Computed values

Q: What does r²SCAN+rVV10 shifted to the HSE06 gap give for tetragonal Tl2ZnSiSe4 (I-42m)?
A: The refractive index at long wavelengths is 2.89, the electronic permittivity is 8.35, the refractive index at 589 nm is 3.40, the birefringence at long wavelengths is 0.149, the birefringence at 589 nm is 0.112 and the onset of direct absorption at 1 per μm is 1.89 eV.

Task: estimate the r²SCAN+rVV10 shifted to the HSE06 gap result for C16H14O2 (P21212).
Answer: refractive index at long wavelengths 1.78, electronic permittivity 3.17, refractive index at 589 nm 1.83, birefringence at long wavelengths 0.301, birefringence at 589 nm 0.349 and Abbe number 21

Task: estimate the r²SCAN shifted to the HSE06 gap result for trigonal Rb3Ac(BO3)2 (P-3m1).
Answer: refractive index at long wavelengths 1.64, electronic permittivity 2.70, refractive index at 589 nm 1.66, birefringence at long wavelengths 0.037, birefringence at 589 nm 0.039 and Abbe number 57

Q: What does r²SCAN shifted to the HSE06 gap give for monoclinic TbS2 (P2_1/c)?
A: The refractive index at long wavelengths is 2.87, the electronic permittivity is 8.26, the refractive index at 589 nm is 3.19, the birefringence at long wavelengths is 0.455, the birefringence at 589 nm is 0.731 and the onset of direct absorption at 1 per μm is 2.67 eV.

Q: What does r²SCAN shifted to the HSE06 gap give for hexagonal La3AgSiSe7 (P6_3)?
A: The refractive index at long wavelengths is 2.70, the electronic permittivity is 7.30, the refractive index at 589 nm is 2.94, the birefringence at long wavelengths is 0.043, the birefringence at 589 nm is 0.062 and the onset of direct absorption at 1 per μm is 2.90 eV.

Task: estimate the r²SCAN+rVV10 shifted to the HSE06 gap result for C15H17N3O2 (P21).
Answer: refractive index at long wavelengths 1.74, electronic permittivity 3.04, refractive index at 589 nm 1.78, birefringence at long wavelengths 0.241, birefringence at 589 nm 0.278 and Abbe number 26

Q: What does r²SCAN+rVV10 shifted to the HSE06 gap give for trigonal LiAgCeBr6 (P-31c)?
A: The refractive index at long wavelengths is 2.18, the electronic permittivity is 4.74, the refractive index at 589 nm is 2.71, the birefringence at long wavelengths is 0.001, the birefringence at 589 nm is 0.084 and the onset of direct absorption at 1 per μm is 2.15 eV.

Q: What does r²SCAN+rVV10 shifted to the HSE06 gap give for orthorhombic P2O3F4 (Pcca)?
A: The refractive index at long wavelengths is 1.45, the electronic permittivity is 2.10, the refractive index at 589 nm is 1.46, the birefringence at long wavelengths is 0.057, the birefringence at 589 nm is 0.059 and the Abbe number is 95.